crystal	space group	system	experiment	theory	remark	result
tetrataenite (NiFe)	-	+1.5% [100] uniaxial strain	unstrained Fe0.5Ni0.5 (alloy, Fm-3m): ordered moment = 2.6 μB (for Fe, neutron diffraction and magnetometry)	DFT-PBEsol	-	density of states within about 0.2 eV of the Fermi level 0.638 states/eV per atom; spin polarisation near the Fermi level -37.41 %; largest spin moment on one atom 2.624 μB; energy relative to the unstrained cell 2.059 meV/atom; uniaxial stress, positive in tension 4.492 GPa
Ta₃Nb₂	#139	-	-	DFT-PBEsol	-	formation energy 0.0 eV/atom
Ba₂As₂O₇	#74	-	-	EV93	-	mean electron effective mass 0.34 m_e
PdPtNi₂GeSi	#99	-1.6% [110] uniaxial strain	-	MACE-MPA-0 (machine-learned potential)	-	lowest optical phonon at the zone centre (negative if imaginary) 80.38 cm⁻¹
Na₂YAuI₅Br	#1	-	-	DFT-PBEsol	-	static dielectric constant 8
AlPOTe₃	#1	-	-	DFT-PBEsol	-	transverse speed of sound in a polycrystal 1.593 km/s; elastic Debye temperature 173.2 K
Cu2Co2PtNi	P4/mmm	-	-	DFT-PBEsol	-	net magnetic moment 0.7 μB/atom
CuAgGe2N2O2	Pm	-	-	MACE-MPA-0 (machine-learned potential)	-	shear modulus (Hill average) 34.38 GPa; Young's modulus (Hill average) 86.68 GPa; highest zone-centre vibration of the computed cell 766.0 cm⁻¹; energy of mixing from CuGeNO and AgGeNO in the Pmc21 structure -10.71 meV/atom; Poisson's ratio (Hill average) 0.261; longitudinal speed of sound in a polycrystal 4.485 km/s
Cd3S2Se	P-4m2	-	-	DFT-HSE06	-	theoretical smallest direct gap 1.776 eV
InBiTa₂O₈	#2	(001)-plane biaxial strain: +0.8%	-	RS-DDH+SOC	-	theoretical band gap 4.6 eV
TaRhNiMn	#119	-	-	DFT-r2SCAN	not the ground state	net magnetic moment 1.0 μB/atom
MgSeO4	I-4	-1.5% biaxial strain in the (001) plane	-	r2SCAN+D4	-	theoretical smallest direct gap 5.031 eV
Ra2SrWO6	C2/m	-	-	DFT-PBEsol	-	bulk modulus 112 GPa
Sr4BaTe5	I4/mmm	-	-	MACE-MPA-0 (machine-learned potential)	-	elastic constant C44 15.52 GPa; Poisson's ratio (Hill average) 0.238; longitudinal speed of sound in a polycrystal 3.587 km/s; transverse speed of sound in a polycrystal 2.104 km/s; elastic Debye temperature 204.4 K
Al₃B₂Sb₅	#44	-	-	DFT-HSE06	-	theoretical smallest direct gap 0.919 eV
TiOsIrIn	#216	-	-	mBEEF	-	theoretical band gap 0.0 eV
MgTaN2	R-3m	-	-	DFT-HSE06	-	elastic Debye temperature 639.5 K
PN₂F₅	#1	at 3 gigapascals	-	SevenNet-l3i5+D3(BJ) (machine-learned potential)	doubtful: it relaxed to a cell whose proportions differ from the given one's by over 8%	lowest optical phonon at the zone centre (negative if imaginary) 50.78 cm⁻¹
Mn₂PtGe	#123	-1.2% [100] uniaxial strain	-	HSE12	-	theoretical band gap 0.0 eV
Ba₃B₂Ti₃O₁₂	#189	(0001)-plane biaxial strain: +0.8%	-	DFT-HSE06	-	theoretical smallest direct gap 4.156 eV
Pb5S4Se	C2/m	-	-	PBE0-1/3	-	theoretical band gap 1.6 eV
SrZrSO6	P312	-	-	DFT-r2SCAN	-	volume 13 Å³/atom
AgInSn	P42/mmc	-	-	r2SCAN+D3(BJ)+SOC	-	volume 24 Å³/atom
NaCuO	#139	-	-	DFT-PBEsol	-	lowest optical phonon at the zone centre (negative if imaginary) 73.07 cm⁻¹; mean lattice thermal conductivity at 300 K 4.308 W/(m K); lattice thermal conductivity across the c axis at 300 K 4.334 W/(m K); lattice thermal conductivity along the c axis at 300 K 4.258 W/(m K); mean lattice thermal conductivity at 300 K with a single isotope of each element 4.337 W/(m K)